r²SCAN shifted to the HSE06 gap predicts that Mo2RhCsO8 (C2/m, monoclinic) has a direct absorption onset at α = 1 μm⁻¹ of 3.17 eV, a computed E_onset − E_g of 0.15 eV, a direct absorption onset at α = 10 μm⁻¹ of 3.78 eV, a linear absorption coefficient (direct transitions, 589 nm) of 0.00 per μm and a limiting efficiency of a 0.5-micrometre-thick solar cell based on the direct absorption spectrum of 2.8 %.
r²SCAN shifted to the HSE06 gap predicts that BiSc3(BO3)4 (R32) has a direct absorption onset at α = 1 μm⁻¹ of 5.37 eV, a computed E_onset − E_g of 0.14 eV, a direct absorption onset at α = 10 μm⁻¹ of 5.61 eV, a linear absorption coefficient (direct transitions, 589 nm) of 0.00 per μm and a limiting efficiency of a 0.5-micrometre-thick solar cell based on the direct absorption spectrum of 0.0 %.
r²SCAN shifted to the HSE06 gap gives AmB2O4Cl (P-1, triclinic) a direct absorption onset at α = 1 μm⁻¹ of 3.32 eV, a computed E_onset − E_g of 0.04 eV, a direct absorption onset at α = 10 μm⁻¹ of 7.67 eV, a linear absorption coefficient (direct transitions, 589 nm) of 0.00 per μm and a limiting efficiency of a 0.5-micrometre-thick solar cell based on the direct absorption spectrum of 1.8 %.
r²SCAN+rVV10 shifted to the HSE06 gap predicts that TlCs3Cl6 (P2_1/c, monoclinic) has a direct absorption onset at α = 1 μm⁻¹ of 4.09 eV, a computed E_onset − E_g of 0.18 eV, a direct absorption onset at α = 10 μm⁻¹ of 4.24 eV, a linear absorption coefficient (direct transitions, 589 nm) of 0.00 per μm and a limiting efficiency of a 0.5-micrometre-thick solar cell based on the direct absorption spectrum of 0.0 %.